Simulation summary

Compound	Symmetry	Method	ΔHf [eV/atom]
monoclinic BeZnB2O5	#14	DFT (r2SCAN)	-2.5